Computed values

Sc2NS (#194), (11-20) surface, 8.3 Å thick film by r2SCAN+D3(BJ) -> density of states within about 0.2 eV of the Fermi energy 0.346 states/eV per atom
Mg2Pt (#140), Al on the Mg site (Al_Mg), 1 of 16 replaced by SevenNet-0 (machine-learned potential) -> substitution energy E_sub -0.35 eV
Ti6AlPb (#164) by HSE06 -> density of states within about 0.4 eV of the Fermi energy 0.600 states/eV per atom
ZnSnSiO5 (#15) by LDA -> effective mass of electrons 0.34 m0
Ge2C (#119), (100) surface, 3.5 Å thick film by HSE06 -> work function Φ 4.65 eV
CaAsSe3 (#1) by r2SCAN -> unit-cell parameter a 5.899 Å, lattice parameter b 5.962 Å, c 8.326 Å
LiBaBi (#129) by HSE06 -> theoretical minimum direct band gap 0.656 eV
NbVO5 (P21/m), (010) surface, 7.4 Å film by HSE06 -> ionization energy 7.98 eV
Cu5Ge (#12), neutral antisite Ge on the Cu sublattice (Ge_Cu) (site 2 of 3), Cu-rich environment, 36 atoms per supercell by BEEF-vdW (remark: doubtful: it includes the strain energy of another functional's geometry) -> defect formation enthalpy ΔHf 0.70 eV
ordered AlP0.25As0.75 (#156), (11-20) surface, 7.9 Å thick film by HISS -> theoretical E_gap 2.74 eV
NbCo2Ni2Ag (#44) by PBEsol -> bulk modulus K 222 GPa
BaSiO3 (#19), (001) surface, 6.2 Å thick film by HSE06 -> mean nearest-neighbor separation 1.830 Å, slab thickness d between the centres of the outermost atoms 4.076 Å, smallest interatomic separation 1.588 Å
Co2Ag3Cu2 (#8), neutral antisite Ag on the Co sublattice (Ag_Co) (next to 5 Ag, 2 Co and 5 Cu), supercell size: 35 atoms by PBEsol -> density of states within about 0.4 eV of the Fermi energy 0.905 states/eV per atom, spin polarization ratio near the Fermi energy -66.06 %, net μ_spin per cell 14.46 μ_B, largest atomic spin magnetic moment 1.647 μ_B
A15 Nb3Ge, Ni on the Nb site (Ni_Nb), 1 of 24 replaced by r2SCAN -> density of states within about 0.4 eV of the Fermi energy 0.868 states/eV per atom
Pd7InSb2 (#139), neutral vacancy on the Sb sublattice (V_Sb), supercell size: 30 atoms, reference: pure elements by PBEsol -> defect formation enthalpy ΔHf 3.33 eV
AuCu3-type YTl3 (Pm-3m), (111) surface, 5.4 Å film by HSE06 (remark: doubtful) -> density of states within about 0.2 eV of the Fermi energy 0.486 states/eV per atom